Simulation summary

Q: What does r2SCAN give for CsGaBP2O8(OH) (P2_1/c, #14)?
A: The shortest H–O bond length is 0.96 Å, the shortest B–O bond length is 1.46 Å, the shortest P–O bond length is 1.51 Å, the shortest Ga–O bond length is 1.91 Å and the shortest Cs–O bond length is 3.08 Å.